## OH-terminated a-WO3 (4.1 OH/nm²) as a model for tungsten native oxide, reaction Hf(NMe2)4 → HfC8H24N4(H2)* (in which the surface's O-H bond parts, with what it took from the surface in brackets; Hf(NMe2)4 = tetrakis(dimethylamido)hafnium) at a full inhibitor layer of (dimethylamino)trimethylsilane (bound by SiMe3(NMe2) + H* → SiC3H9* + C2H7N; 2.7 per nm²), less one molecule per cell,, 1.46 nm² cell
r2SCAN+rVV10 results
remark: not checked against measurements; one patch of a glass that a learned potential made
final-state energy with products adsorbed, relative to reactants at infinite separation: -0.89 eV

## Si(OH)3–OSi(OH)F2 + H3O⁺(aq) (Si–O acid hydrolysis, SiO2 cluster model), 3 further explicit waters, etchant at 1 mol/L, associative path
LC-ωPBE-D3(BJ)/SMD//B3LYP-D4 results
remark: this method missed its lab check; probably too high, as the hydronium must stay beside the bond
reactant-complex free energy at 25 °C, referenced to the free reactants: 26.6 kJ mol⁻¹
G(first intermediate, adduct) − G(separated reactants) at 25 °C: 70.2 kJ mol⁻¹
second-intermediate free energy referenced to the free reactants (adduct, 25 °C): 87.7 kJ mol⁻¹
product-complex free energy at 25 °C, referenced to the free reactants: 46.6 kJ mol⁻¹

## fluorinated α-Al2O3(0001) with 15.3 F/nm², ligand transfer F* + SiCl2(CH3)2 → Cl* + SiFCl(CH3)2, which hands Cl to a top Al atom (originally bonded to 3 O and 3 F), 1.37 nm² cell
r2SCAN+rVV10 results
remark: not checked against measurements; a surface atom is also pulled from its site
ΔE_rxn (separated reactants → adsorbed products, before desorption): 1.49 eV

## amorphous Si2N2O with 1.7 NH2, 3.4 OH and 3.4 NH per nm², etch step (*NH)2(*O)SiF + H2O(g) → (*NH)(*O)SiF(OH) + *NH2 (H2O breaking the Si-N back bond), at the Si that starts bonded to F at 1.59, O at 1.64, N at 1.69 and N at 1.71 Å, whose 1.71 Å bond breaks, 1.18 nm² cell
RPBE//r2SCAN+rVV10 results
remark: not checked against measurements; one patch of a glass that a learned potential made; one site of one small amorphous model; the surface is metastable, as it has a lower form
binding energy of the reactant to the surface (negative if bound): -0.06 eV

## cyclopentadienyl (Cp) adlayer on N/Ti-terminated TiN(100), 1.34 nm² cell
RPBE//rev-vdW-DF2 results
remark: not checked against measurements
mean energy of formation per adsorbate from CH4(g) and H2(g) at 0.7 per nm²: 6.35 eV
mean energy of formation per adsorbate from CH4(g) and H2(g) at 1.5 per nm²: 6.40 eV
mean energy of formation per adsorbate from CH4(g) and H2(g) at 2.2 per nm²: 6.42 eV
mean energy of formation per adsorbate from CH4(g) and H2(g) at 3.0 per nm²: 6.60 eV
mean energy of formation per adsorbate from CH4(g) and H2(g) at 3.7 per nm²: 7.07 eV
mean energy of formation per adsorbate from CH4(g) and H2(g) at 4.5 per nm²: 7.43 eV

## amorphous ternary oxide containing gallium and zinc in a mole ratio of 2 to 1, O atom (neighbours Ga at 1.84 Å (which has 3 O), Ga at 1.86 Å (4 O), Zn at 1.97 Å (4 O); 2.79 Å from the defect) at an O vacancy (charge +1; the missing O was bonded to 2 Ga and 1 Zn; nearest metals Ga at 1.6 Å, Zn at 2.0 Å, Ga at 2.5 Å, Zn at 2.9 Å and Ga at 3.1 Å)
LAK on r2SCAN geometries results
remark: not checked against measurements; a learned potential made the glass; this form is never the stable one in HSE06
oxygen-17 isotropic hyperfine coupling (HFC): -61.6 MHz
¹⁷O hyperfine principal value (smallest in magnitude): -52.8 MHz
¹⁷O hyperfine principal value (intermediate in magnitude): -53.1 MHz
largest-magnitude principal value of the ¹⁷O hyperfine tensor: -79.0 MHz

## C at the asymmetric 33.6° grain boundary (-2 -13 5)/(-3 -3 2) (Σ33) in bcc Mo, lowest arrangement found, 5.73 solute atoms per nm²
DFT (PBEsol) results
remark: not checked against measurements; a lower structure may exist
E_seg relative to the most stable site in bulk Mo, averaged per solute atom (negative if bound): -2.24 eV

## gaseous CoHCl3
ωB97X-D3(BJ) results
remark: spin-contaminated; a species has a lower, rearranged form
permanent dipole moment: 0.61 D

## a 2-atom Pt cluster on bare AlN(10-10), lowest form found, unreacted with the surface
rev-vdW-DF2 results
remark: the same calculation in r2SCAN+rVV10 missed its lab check
binding energy per atom relative to isolated adatoms (positive = bound): 0.20 eV
energy to remove one atom from the cluster as an isolated adatom: 0.40 eV
energy per metal atom referenced to the bulk phase of the metal: 1.49 eV

## hcp Ru (11-28)[1-100] symmetric tilt boundary
DFT (r2SCAN) results
remark: this method missed its lab check
grain boundary energy per unit area: 2.112 J/m^2
excess volume per unit area: 0.28 Å

## adsorbed CHCCHCO on Co(0001)
detailed balance with unit sticking on RPBE//rev-vdW-DF2 results
remark: the same calculation in rev-vdW-DF2 missed its lab check on binding energies
log10 k_des (s⁻¹) at 200 °C: -4.2
log10 k_des (s⁻¹) at 300 °C: 0.0
log10 k_des (s⁻¹) at 400 °C: 2.9

## hydroxylated m-ZrO2(-111) with 4.5 bridging OH/nm², tetrakis(dimethylamido)zirconium adsorbed, 1.33 nm² cell
HSE06-D3(BJ)//r2SCAN+rVV10 results
remark: not checked against measurements; includes a rearrangement of the surface
adsorption energy of the intact molecule, negative when bound: -3.25 eV

## single gas-phase pair of neutral Hf and Bi atoms, lowest electronic state found, head-on collision, by centre-of-mass energy
scalar-relativistic r2SCAN results
remark: not checked against measurements; lacks spin-orbit coupling, which matters here
r_min at 1 eV: 2.108 Å
r_min at 3 eV: 2.021 Å
r_min at 10 eV: 1.838 Å
r_min at 30 eV: 1.594 Å
r_min at 100 eV: 1.295 Å

## (0001) facet of a graphite crystal, one impact of a neutral 14 eV Ar atom, incident at 60° from the normal, on a line that passes 1.80 Å from C at the top and 0.95 Å from C at the top, slab at 0 K, depths below the host's highest atom, negative above it
r2SCAN molecular dynamics results
remark: one trajectory, not a mean
E_kin,slab(t = 167.5 fs): 2.33 eV

## AlCl3 adsorbed on the bare (111) surface of Si in a (2×2) adatom plus rest-atom reconstruction, coverage 0.65 per nm², intact
RPA+rSE@PBEsol//r2SCAN+rVV10 results
remark: not checked against measurements; counts from the monomer, though the vapour can be largely dimers
ΔE_ads (negative means binding): -1.94 eV

## amorphous In-Ga-Zn-O (In:Ga:Zn = 5:1:3), O atom (bonded to 3 In and 1 Zn; 3.60 Å from the defect) at interstitial H (charge -1; as a hydroxyl; nearest metals Zn at 2.6 Å, In at 2.6 Å, Zn at 3.0 Å, In at 3.0 Å and In at 3.2 Å)
HSE06 on r2SCAN geometries results
remark: such values missed their lab check; a learned potential made the glass; it may ionize in a larger cell; metals trap two of the electrons, and in HSE06 such forms are almost never as stable as charge +1; includes a lasting rearrangement of the glass
¹⁷O quadrupolar coupling constant C_Q: 2.52 MHz

## Fe on W's site beside a vacancy of S in free-standing monolayer 2H-WS2
hybrid DFT (HSE06) results
remark: such values missed their lab check
charge-state transition level (+/0) referenced to the VBM: 0.14 eV
charge-state transition level (+/0) under the CBM: 2.22 eV
ε(+1/0) − E_vac: -5.97 eV
charge-state transition level (0/−) referenced to the VBM: 1.38 eV
charge-state transition level (0/−) under the CBM: 0.99 eV
ε(0/-1) − E_vac: -4.74 eV

## otherwise H-terminated GaN(0001), reaction H2(g) + Cl* → H* + HCl(g) (exchange with a surface group; the molecule's H atom bonds to the surface group's Cl atom, and the rest of the molecule stays on the surface) at a surface Ga atom, H on three top atoms in four, a neighbouring Ga bears H, 1.05 nm² cell
r2SCAN+rVV10 results
zero-point correction to E_ads before reaction: 0.11 eV
zero-point energy correction to the reaction energy from the separated reactants to the separated products: 0.07 eV

## adsorbate-free Al(111), C atom (in C2H6N; bonded to 3 H and N; one of 2 alike) of the adsorbed product of the step Hf(NMe2)4 → Hf(NMe2)3* + NMe2*, coverage 0.91 per nm²
r2SCAN ΔSCF on r2SCAN+rVV10 geometries results
remark: not checked against measurements; the product may have lower forms
C 1s CLS (reference: C bonded to 3 H and N in gaseous Hf(NMe2)4, adsorbate-free surface WF added): -1.29 eV
ΔBE_initial(C 1s) vs. C bonded to 3 H and N in Hf(NMe2)4(g), with Φ of the adsorbate-free surface added: 0.56 eV
final-state (screening) part of the C 1s shift (relative to C bonded to 3 H and N in gaseous Hf(NMe2)4, after adding the adsorbate-free surface's work function): -1.85 eV

## MgO (Fm-3m), Au on Mg's site, charge -1, no free-carrier scattering
PBEsol (partly with r2SCAN force constants) + T-matrix and Boltzmann transport results
remark: the same calculation in r2SCAN missed its lab check on dopants that give free carriers; the defect's scattering is probably a little low; may not be converged in the phonon mesh
κ_ph (T = 300 K, n_def = 1 × 10¹⁷ cm⁻³): 54.2 W m-1 K-1
lattice thermal conductivity at 300 K for a defect concentration of 1 × 10¹⁸ cm⁻³: 53.9 W m-1 K-1
lattice thermal conductivity at 300 K for a defect concentration of 1 × 10¹⁹ cm⁻³: 51.0 W m-1 K-1
k_ph (300 K, defect conc. 1e20 cm⁻³): 36.6 W m-1 K-1
phononic thermal conductivity at 300 K with 1 × 10²¹ defects per cubic centimetre: 13.0 W m-1 K-1

## clean Ru(0001) vs. amorphous SiO2 with 4.1 OH/nm², initial uptake of tricarbonyl(2,3-dimethylbutadiene)ruthenium after the inhibitor butylphosphonic acid (100 Pa; a full layer wherever it stays), precursor at 10 Pa
transition-state theory on r2SCAN+rVV10 (no better than guessing on published processes) results
remark: this method missed its lab check on sticking probabilities; first steps on ideal surfaces, not a film's selectivity; one patch of a glass that a learned potential made; the slab has a lower form; this approach missed its lab check on selectivity; uptake on Ru(0001) is rough; uptake on SiO2 may be too high
log10 of the ratio of the uptake rate on Ru(0001) to that on SiO2 at 150 °C: -60.1
log10 of the ratio of the uptake rate on Ru(0001) to that on SiO2 at 250 °C: -48.9

## NbReSi (#189), r2SCAN structure
LAK + Boltzmann transport with a constant mean free path results
remark: the same calculation in r2SCAN missed its lab check; so anisotropic that a polycrystal's value can lie far from the mean
295 K ordinary Hall coeff. (low field, B along a, − for electrons, + for holes): -1.79 ×10⁻¹⁰ m³/C
normal Hall coefficient at 295 K in a weak magnetic field parallel to c (negative for n-type conduction): -1.83 ×10⁻¹⁰ m³/C
direction-averaged ordinary low-field Hall coefficient R_H at 295 K (negative for electrons): -1.80 ×10⁻¹⁰ m³/C

## Cu2O(100) with 5.6 bridging OH per 100 Å² (model for the native oxide on copper), tricarbonyl(trimethylenemethane)ruthenium adsorbed on a full inhibitor layer of aniline (bound by aniline + OH* → C6H6N* + H2O; 4.2 per nm²), 1.43 nm² cell, gas at 10 Pa
transition-state theory on optB88-vdW//r2SCAN+rVV10 results
remark: not checked against measurements; with estimated vibrations
lg θ_eq for molecular adsorption at 250 °C, with no reactions considered: -8.3

## anatase polymorph of TiO2 with 1 O-site vacancy and substitution of 2 Ti by Al per 8 formula units, lowest arrangement found, (101) film at -2% biaxial strain, space group P1, the ideal anatase cell's axes, single domain at 0 K and fixed strain
DFT-LDA results
remark: the same calculation in r2SCAN+rVV10 missed its lab check; the anatase cell is partly reconstructed; functionals give different space groups; for one orientation of the dopants
minimum principal static relative permittivity: 14.9
middle eigenvalue of the static dielectric tensor: 19.0
maximum static dielectric eigenvalue ε_max: 22.3